ωB97X-D3(BJ) run on product complex of the gas-phase protolysis Ir(acac)(CO)2 + (CH3)3CNH2 → Ir((CH3)3CNH)(CO)2 + Hacac, singlet; Hacac: acetylacetone (enol), acac: acetylacetonate finished: Ir-O distance (bond that the reaction breaks) = 2.10 Å, Ir-O Mayer bond order (bond that the reaction breaks) = 0.34, H-N distance (bond that the reaction breaks) = 3.06 Å, H-N Mayer bond order (bond that the reaction breaks) = 0.03, Ir-N distance (bond that the reaction forms) = 1.97 Å, Ir-N Mayer bond order (bond that the reaction forms) = 0.84